First-principles data

When a (100) slab of tetragonal Al2NiTa (I-4m2) (5.7 Å film) is calculated with LDA, the work function is 4.2 eV. We ran PBE on the (110) surface of LaAlGe (I41md) (7.6 Å film) and found that its work function is 3.5 eV. When a (001) slab of orthorhombic MoW2Si6 (C222) (19.8 Å film) is calculated with PBE, the work function is 4.4 eV. We ran PBE on a (10-10) slab of trigonal Sc2LuN3 (P-3m1) (11.2 Å film) and found that its work function is 3.6 eV. We ran PBE on the (10-10) surface of Ti4Al2CN (P-3m1) (10.5 Å film) and found that its work function is 3.8 eV. We ran PBE on a (11-20) slab of hexagonal PbGe2C (P-6m2) (5.9 Å film) and found that its work function is 4.0 eV. When a (100) slab of D022 Al3Ta (11.5 Å film) is calculated with RPBE, the work function is 4.0 eV. Experiment gives Al3Ta (phase not stated) a work function of 3 eV (1500 K, approximate). We ran PBEsol on the (110) surface of La2Co3 (Cmce) (8.5 Å film) and found that its work function is 3.1 eV.